Relaxed structures from a DFT study of Li on Zn's site at the S core of the 30° Shockley partial in ZnS (F-43m)

They can include metastable forms and reference structures, such as a clean host or a free molecule. Learned potentials proposed many of the starting structures, and made any amorphous part.

The defect in the dipole's cell (LiS288Zn287, net moment 1 μB), relaxed in r2SCAN:
576
Lattice="20.4859 -18.6917 0.9476 19.2474 18.6917 -1.1336 0 0 15.2456" pbc="T T T"
Zn 12.666 9.678 -0.459
Zn 25.901 9.759 -0.532
S 12.694 12.041 -0.46
S 25.895 12.064 -0.496
S 21.556 5.831 -0.362
Zn 17.11 6.582 -0.361
Zn 23.734 6.635 -0.424
S 17.104 8.923 -0.397
S 23.714 8.952 -0.445
Zn 19.302 9.709 -0.395
S 19.315 12.043 -0.378
Zn 14.911 12.798 -0.389
Zn 21.517 12.843 -0.41
Zn 21.615 3.507 -0.274
S 21.551 15.169 -0.346
Zn 17.183 15.936 -0.305
S 17.445 -0.398 -0.056
S 24.024 -0.403 -0.066
Zn 19.61 0.388 -0.08
Zn 26.153 0.438 -0.1
Zn 13 0.342 -0.046
S 22.006 -3.502 0.101
Zn 17.562 -2.725 0.101
Zn 24.199 -2.743 0.121
S 15.389 -3.514 0.178
S 28.75 -3.445 0.222
Zn 28.737 -5.837 0.31
Zn 11.016 -2.741 0.349
S 13.264 -6.648 0.371
Zn 8.847 -5.834 0.539
Zn 30.99 -2.782 0.539
S 8.827 -3.543 0.598
S 35.444 -3.545 0.625
Zn 4.515 -2.708 0.725
S 4.592 -0.389 0.839
S 31.179 -0.402 0.806
S 37.775 -0.415 0.758
Zn 35.61 0.38 0.801
Zn 2.439 0.411 0.904
S 35.745 2.709 0.981
Zn 4.842 3.499 1.039
Zn 31.471 3.603 1.112
S 31.448 5.898 1.18
Zn 7.141 6.591 1.213
Zn 29.255 0.627 1.318
S 29.256 2.872 1.348
S 9.476 2.634 1.363
S 11.586 5.798 1.415
Zn 27.022 6.688 1.353
S 27.014 8.99 1.364
Zn 24.809 12.864 1.417
Zn 11.62 3.425 1.493
S 24.855 5.856 1.48
Zn 13.778 6.564 1.495
Zn 20.435 6.61 1.542
S 13.787 8.921 1.455
S 20.416 8.939 1.51
Zn 15.991 9.689 1.505
Zn 22.608 9.737 1.466
S 16.013 12.035 1.517
S 22.611 12.06 1.489
Zn 18.222 12.82 1.531
Zn 9.722 0.344 1.599
S 16.127 2.715 1.615
S 22.736 2.717 1.642
Zn 18.308 3.492 1.639
Zn 24.885 3.542 1.559
S 18.247 5.825 1.553
S 18.268 15.157 1.594
Zn 20.483 15.964 1.569
S 20.725 -0.399 1.844
S 27.326 -0.385 1.833
Zn 16.315 0.389 1.831
Zn 22.89 0.393 1.822
S 14.163 -0.402 1.887
S 23.071 -15.948 2.028
S 18.682 -3.504 2.016
S 25.357 -3.488 2.044
Zn 20.868 -2.731 1.993
Zn 18.711 -15.177 2.056
S 18.766 -12.845 2.126
S 25.38 -12.834 2.114
Zn 20.98 -12.06 2.097
S 20.99 -9.72 2.121
Zn 23.2 -8.951 2.125
S 23.187 -6.602 2.094
Zn 18.745 -5.834 2.096
Zn 25.392 -5.846 2.131
Zn 27.566 -2.756 2.091
Zn 14.261 -2.717 2.074
Zn 14.412 -12.033 2.213
S 27.62 -9.724 2.199
Zn 16.587 -8.935 2.169
S 16.553 -6.612 2.156
S 29.85 -6.608 2.234
S 12.112 -3.557 2.245
S 14.389 -9.722 2.258
Zn 29.835 -8.988 2.278
Zn 12.148 -5.855 2.275
Zn 9.969 -8.932 2.385
S 9.951 -6.63 2.43
Zn 32.074 -5.888 2.388
S 32.113 -3.521 2.448
Zn 34.355 -2.775 2.533
Zn 7.779 -2.706 2.523
S 5.577 -3.514 2.621
S 34.484 -0.425 2.695
Zn 32.356 0.425 2.734
Zn 38.893 0.391 2.67
Zn 5.706 0.451 2.717
S 1.331 -0.392 2.81
S 7.825 -0.404 2.753
Zn 34.699 3.523 2.895
S 32.483 2.735 3
S 5.955 2.769 2.977
Zn 8.246 3.473 3.096
Zn 30.352 6.683 3.1
S 8.222 5.835 3.166
S 28.145 5.927 3.247
Zn 28.119 3.641 3.265
Zn 10.447 6.552 3.295
S 10.457 8.928 3.257
Zn 25.903 9.765 3.28
S 25.897 12.074 3.316
S 12.815 2.704 3.446
S 14.924 5.821 3.419
Zn 23.734 6.638 3.388
S 17.108 8.93 3.415
S 23.716 8.956 3.367
Zn 12.668 9.679 3.352
Zn 19.307 9.715 3.417
S 12.694 12.04 3.352
S 19.321 12.049 3.434
Zn 14.912 12.798 3.422
Zn 21.524 12.85 3.402
S 26.009 2.745 3.469
Zn 14.994 3.481 3.511
Zn 21.613 3.507 3.539
S 21.556 5.833 3.451
Zn 17.119 6.591 3.453
S 21.563 15.179 3.466
Zn 17.184 15.936 3.506
S 19.441 2.714 3.561
S 24.024 -0.403 3.741
Zn 19.595 0.387 3.734
Zn 26.152 0.44 3.709
S 10.921 -0.448 3.768
S 17.423 -0.396 3.762
Zn 13.032 0.393 3.773
Zn 21.998 -15.17 3.929
S 22.006 -3.503 3.908
Zn 17.553 -2.723 3.913
Zn 24.199 -2.743 3.93
S 19.777 -15.966 3.957
S 22.064 -12.83 4.002
Zn 17.688 -12.055 4.037
Zn 24.29 -12.065 4.008
S 24.303 -9.711 4.037
Zn 19.888 -8.946 4.026
S 19.864 -6.611 4
S 26.523 -6.586 4.05
Zn 22.062 -5.843 3.992
S 15.374 -3.505 3.991
S 28.75 -3.444 4.034
S 15.481 -12.848 4.104
S 17.685 -9.727 4.066
Zn 26.518 -8.951 4.088
Zn 15.437 -5.826 4.061
Zn 28.737 -5.835 4.121
Zn 10.997 -2.71 4.136
Zn 13.283 -8.93 4.169
S 13.25 -6.618 4.183
S 11.081 -9.705 4.278
Zn 8.853 -5.843 4.349
S 8.835 -3.54 4.42
S 35.444 -3.545 4.436
Zn 30.99 -2.781 4.35
Zn 4.524 -2.694 4.537
S 31.178 -0.401 4.616
S 37.776 -0.414 4.565
Zn 35.61 0.381 4.611
S 4.623 -0.363 4.653
Zn 2.448 0.411 4.721
Zn 8.988 0.393 4.705
S 35.745 2.711 4.792
Zn 4.847 3.518 4.876
Zn 31.47 3.602 4.921
S 31.448 5.896 4.988
Zn 29.254 0.626 5.127
S 9.311 2.704 5.062
Zn 7.118 6.609 5.052
S 29.254 2.871 5.157
S 11.559 5.768 5.232
Zn 27.023 6.69 5.164
S 27.016 8.993 5.175
Zn 24.81 12.87 5.233
Zn 11.562 3.389 5.275
S 24.856 5.857 5.29
Zn 13.764 6.546 5.31
S 13.777 8.906 5.268
S 20.415 8.939 5.322
Zn 15.983 9.682 5.317
Zn 22.607 9.739 5.278
S 16.01 12.029 5.328
S 22.613 12.063 5.302
Zn 18.219 12.817 5.342
S 16.128 2.706 5.442
Zn 24.887 3.543 5.369
S 18.245 5.821 5.367
Zn 20.433 6.609 5.355
S 18.266 15.155 5.405
Zn 20.481 15.963 5.38
S 22.738 2.717 5.452
Zn 18.311 3.487 5.459
S 20.732 -0.402 5.644
S 27.324 -0.386 5.643
Zn 22.895 0.394 5.629
S 14.11 -0.404 5.727
Zn 16.286 0.377 5.655
S 23.093 -15.944 5.829
S 18.685 -3.508 5.819
Zn 20.87 -2.734 5.801
Zn 18.71 -15.175 5.867
S 18.764 -12.843 5.937
S 25.376 -12.826 5.926
Zn 20.977 -12.056 5.908
S 20.987 -9.717 5.932
Zn 23.197 -8.949 5.938
S 23.186 -6.601 5.906
Zn 18.748 -5.837 5.902
Zn 25.39 -5.845 5.944
S 25.356 -3.487 5.855
Zn 27.566 -2.757 5.902
Zn 14.252 -2.725 5.895
Zn 14.413 -12.038 6.017
S 27.619 -9.72 6.007
Zn 16.59 -8.939 5.974
S 16.557 -6.618 5.957
S 29.849 -6.607 6.046
S 14.392 -9.728 6.053
Zn 29.837 -8.984 6.095
Zn 12.136 -5.817 6.09
S 12.073 -3.499 6.073
Zn 9.973 -8.931 6.197
S 9.952 -6.625 6.243
Zn 32.074 -5.888 6.2
S 32.112 -3.522 6.259
Zn 34.354 -2.775 6.344
S 5.584 -3.502 6.436
Zn 7.796 -2.727 6.358
S 34.482 -0.426 6.504
Zn 32.354 0.425 6.544
Zn 38.889 0.392 6.477
S 1.329 -0.392 6.614
S 7.89 -0.402 6.562
Zn 5.722 0.417 6.577
Zn 34.696 3.523 6.705
S 5.926 2.75 6.802
S 32.48 2.734 6.81
Zn 8.171 3.498 6.92
Zn 30.351 6.674 6.909
S 8.209 5.848 6.978
Zn 28.119 3.637 7.076
S 28.144 5.922 7.057
Zn 10.443 6.55 7.122
S 10.454 8.923 7.07
Zn 25.9 9.758 7.091
S 25.891 12.067 7.128
S 12.746 2.658 7.233
S 14.904 5.795 7.231
Zn 23.733 6.636 7.199
S 17.098 8.917 7.226
S 23.713 8.953 7.178
Zn 12.666 9.675 7.166
Zn 19.298 9.707 7.228
S 12.691 12.036 7.164
S 19.314 12.042 7.245
Zn 14.909 12.795 7.233
Zn 21.517 12.844 7.215
S 26.008 2.743 7.279
Zn 14.946 3.45 7.317
S 21.556 5.831 7.262
Zn 17.102 6.575 7.264
S 21.554 15.173 7.277
Zn 17.18 15.935 7.315
S 19.449 2.711 7.374
Zn 21.618 3.506 7.35
Zn 19.613 0.385 7.535
Zn 26.152 0.438 7.52
S 17.448 -0.406 7.552
S 24.024 -0.403 7.551
Zn 12.993 0.355 7.64
Zn 22.006 -15.169 7.737
S 22.005 -3.503 7.718
Zn 17.561 -2.732 7.717
Zn 24.198 -2.743 7.742
S 19.783 -15.964 7.764
S 22.063 -12.83 7.812
Zn 17.685 -12.054 7.848
Zn 24.284 -12.06 7.832
S 24.302 -9.71 7.849
Zn 19.885 -8.945 7.838
S 19.862 -6.61 7.811
Zn 22.06 -5.843 7.805
S 15.387 -3.524 7.787
S 28.749 -3.445 7.845
S 15.478 -12.848 7.913
S 17.682 -9.726 7.876
Zn 26.518 -8.954 7.907
S 26.523 -6.589 7.862
Zn 15.444 -5.843 7.866
Zn 28.736 -5.836 7.935
Zn 13.288 -8.955 7.964
S 13.261 -6.647 7.963
S 11.081 -9.716 8.086
Zn 11.021 -2.805 8.059
Zn 8.848 -5.863 8.171
S 8.832 -3.561 8.248
S 35.441 -3.548 8.247
Zn 30.99 -2.783 8.163
Zn 4.515 -2.704 8.361
S 11.024 -0.549 8.387
S 31.179 -0.403 8.428
S 37.77 -0.415 8.371
Zn 35.606 0.381 8.42
S 4.6 -0.375 8.468
Zn 2.432 0.411 8.531
Zn 8.955 0.414 8.504
S 35.742 2.711 8.6
Zn 4.836 3.513 8.723
Zn 31.469 3.599 8.733
S 9.288 2.716 8.817
S 31.447 5.893 8.801
Zn 29.254 0.623 8.939
Zn 7.116 6.6 8.895
S 29.254 2.868 8.969
S 11.553 5.756 9.045
Zn 27.021 6.68 8.975
S 27.01 8.981 8.985
Zn 24.805 12.86 9.048
Zn 11.549 3.373 9.097
S 24.853 5.852 9.101
Zn 13.756 6.539 9.126
S 13.773 8.899 9.079
S 20.411 8.935 9.133
Zn 15.978 9.676 9.129
Zn 22.603 9.734 9.09
S 16.005 12.024 9.139
S 22.606 12.056 9.113
S 16.128 2.702 9.237
Zn 24.888 3.539 9.181
S 18.241 5.821 9.176
Zn 20.43 6.606 9.165
Zn 18.214 12.813 9.154
S 18.258 15.151 9.214
Zn 20.472 15.96 9.192
S 22.739 2.715 9.264
Zn 18.308 3.489 9.263
Zn 22.896 0.392 9.441
S 14.23 -0.434 9.519
S 20.734 -0.402 9.457
S 27.324 -0.387 9.454
Zn 16.364 0.379 9.461
S 23.082 -15.946 9.641
S 18.687 -3.509 9.63
Zn 20.871 -2.734 9.612
Zn 18.706 -15.174 9.673
S 18.762 -12.842 9.747
S 25.372 -12.83 9.739
Zn 20.975 -12.055 9.721
S 20.985 -9.716 9.743
S 23.184 -6.601 9.717
Zn 18.746 -5.839 9.715
S 25.355 -3.489 9.666
Zn 14.288 -2.752 9.709
Zn 27.564 -2.758 9.714
Zn 14.412 -12.042 9.829
S 27.618 -9.727 9.821
Zn 16.587 -8.943 9.788
Zn 23.196 -8.949 9.753
S 16.555 -6.621 9.77
Zn 25.39 -5.847 9.758
S 14.389 -9.732 9.864
Zn 29.835 -8.989 9.915
S 29.848 -6.612 9.858
Zn 12.17 -5.935 9.904
S 12.161 -3.65 9.897
Zn 9.969 -8.956 10.008
Zn 32.073 -5.891 10.013
S 9.956 -6.656 10.053
S 32.111 -3.524 10.071
S 5.575 -3.518 10.249
Zn 34.353 -2.776 10.156
Zn 7.779 -2.708 10.178
S 7.819 -0.4 10.335
S 34.484 -0.426 10.316
Zn 38.878 0.392 10.286
S 1.311 -0.396 10.419
Zn 5.682 0.418 10.414
Zn 32.355 0.424 10.357
Zn 34.698 3.522 10.518
S 5.923 2.746 10.621
S 32.481 2.733 10.623
Zn 30.35 6.669 10.724
Zn 8.205 3.446 10.771
S 8.211 5.818 10.798
Zn 28.119 3.633 10.888
S 28.142 5.918 10.87
Zn 10.435 6.533 10.946
S 10.453 8.913 10.883
Zn 25.898 9.752 10.902
S 25.891 12.057 10.938
S 12.776 2.658 11.028
S 14.908 5.8 11.04
Zn 23.732 6.632 11.01
S 17.098 8.918 11.037
S 23.711 8.949 10.989
Zn 12.662 9.669 10.98
Zn 19.296 9.705 11.04
S 12.69 12.032 10.975
Zn 14.908 12.793 11.045
Zn 21.511 12.839 11.027
S 26.008 2.741 11.092
Zn 14.958 3.455 11.118
S 21.555 5.83 11.072
Zn 17.104 6.577 11.075
S 19.309 12.038 11.056
S 21.541 15.164 11.087
Zn 17.18 15.934 11.128
S 19.446 2.713 11.181
Zn 21.616 3.506 11.16
Zn 26.152 0.436 11.332
S 17.468 -0.405 11.382
S 24.024 -0.404 11.364
Zn 13.071 0.352 11.384
Zn 19.627 0.388 11.356
Zn 21.988 -15.167 11.547
S 22.005 -3.503 11.531
Zn 17.574 -2.731 11.536
S 11.001 -0.592 11.502
S 19.768 -15.965 11.571
S 22.061 -12.828 11.621
S 19.86 -6.611 11.625
Zn 22.059 -5.843 11.617
S 15.406 -3.53 11.615
Zn 24.198 -2.744 11.554
S 15.478 -12.849 11.727
Zn 17.685 -12.055 11.662
Zn 24.289 -12.065 11.656
S 17.681 -9.727 11.69
S 24.302 -9.711 11.66
Zn 26.52 -8.96 11.726
Zn 19.885 -8.946 11.652
S 26.522 -6.592 11.673
Zn 15.448 -5.848 11.686
Zn 28.735 -5.837 11.747
S 28.749 -3.446 11.656
Zn 13.293 -8.979 11.791
S 13.276 -6.677 11.806
Zn 11.041 -2.851 11.8
S 11.08 -9.722 11.903
Zn 8.849 -5.869 11.973
S 8.842 -3.577 12.038
Zn 30.99 -2.783 11.974
S 35.441 -3.549 12.058
Zn 4.503 -2.712 12.17
S 31.179 -0.403 12.241
S 37.772 -0.415 12.187
Zn 35.608 0.381 12.234
S 4.553 -0.395 12.275
Zn 2.41 0.414 12.341
Zn 9.008 0.358 12.316
S 35.742 2.711 12.414
Zn 31.47 3.598 12.546
S 9.339 2.638 12.601
Zn 4.824 3.495 12.551
S 31.448 5.892 12.615
Zn 7.146 6.564 12.745
Zn 29.254 0.623 12.752
S 29.255 2.868 12.782
Zn 27.022 6.683 12.787
S 27.012 8.983 12.797
Zn 11.526 3.345 12.889
S 11.56 5.746 12.855
S 24.854 5.853 12.913
Zn 13.75 6.536 12.936
S 13.777 8.9 12.89
S 20.411 8.933 12.944
Zn 15.979 9.677 12.94
Zn 22.603 9.73 12.901
S 22.603 12.05 12.923
Zn 24.801 12.855 12.856
S 16.127 2.707 13.046
Zn 24.887 3.54 12.993
S 18.244 5.82 12.986
Zn 20.431 6.605 12.976
S 16.007 12.025 12.951
Zn 18.215 12.814 12.966
S 18.259 15.152 13.028
Zn 20.474 15.96 13.004
S 22.739 2.716 13.075
Zn 18.307 3.488 13.073
S 14.183 -0.419 13.316
S 20.739 -0.401 13.278
S 27.323 -0.387 13.267
Zn 16.33 0.382 13.264
Zn 22.9 0.394 13.256
S 23.055 -15.947 13.441
Zn 20.874 -2.733 13.428
Zn 18.709 -15.175 13.49
S 25.38 -12.836 13.55
Zn 20.978 -12.059 13.535
S 23.184 -6.602 13.529
Zn 18.748 -5.837 13.531
S 18.691 -3.508 13.451
S 25.355 -3.488 13.478
Zn 27.564 -2.758 13.525
Zn 14.273 -2.736 13.507
S 18.763 -12.843 13.56
Zn 14.414 -12.047 13.648
S 20.986 -9.718 13.556
S 27.62 -9.74 13.631
Zn 23.197 -8.951 13.564
Zn 16.589 -8.942 13.604
S 16.558 -6.621 13.592
Zn 25.39 -5.847 13.568
S 14.394 -9.738 13.692
Zn 29.832 -8.993 13.726
S 29.849 -6.611 13.668
Zn 12.157 -5.896 13.711
S 12.138 -3.604 13.692
Zn 9.969 -8.943 13.821
Zn 32.072 -5.89 13.823
S 9.952 -6.643 13.868
S 32.112 -3.523 13.882
Zn 7.763 -2.675 13.944
Zn 34.354 -2.776 13.967
S 5.566 -3.532 14.053
S 7.838 -0.431 14.109
S 34.485 -0.426 14.129
Zn 38.882 0.392 14.104
S 1.314 -0.397 14.244
Zn 5.739 0.404 14.171
Zn 32.356 0.424 14.169
Zn 34.699 3.522 14.332
S 5.874 2.704 14.41
S 32.482 2.734 14.436
Zn 30.351 6.676 14.535
Li 8.222 3.305 14.606
S 8.233 5.787 14.62
Zn 28.119 3.637 14.7
S 28.144 5.923 14.682
Zn 10.406 6.536 14.735
S 10.463 8.926 14.69
S 12.775 2.673 14.849
S 14.918 5.807 14.849
S 26.008 2.744 14.904
Zn 14.95 3.459 14.927
S 19.445 2.714 14.993
S 10.929 -0.532 15.148
S 19.774 -15.966 15.388
Zn 22.002 -15.176 15.365
S 22.065 -12.833 15.435
S 19.862 -6.611 15.439
Zn 22.061 -5.843 15.429
S 15.48 -12.849 15.545
Zn 17.687 -12.055 15.475
Zn 24.294 -12.07 15.453
S 17.683 -9.727 15.506
S 24.305 -9.713 15.471
Zn 26.525 -8.961 15.525
Zn 19.887 -8.946 15.464
S 26.524 -6.591 15.483
Zn 15.442 -5.833 15.497
Zn 13.288 -8.954 15.604
S 11.081 -9.714 15.714
